crystal & symmetry & functional & E$_f$ [eV/atom] \\
\hline
Hf$_3$NbAg$_4$Ge$_8$ (hafnium niobium silver germanide) & I4mm, No. 107 & DFT (PBEsol) & -0.34 \\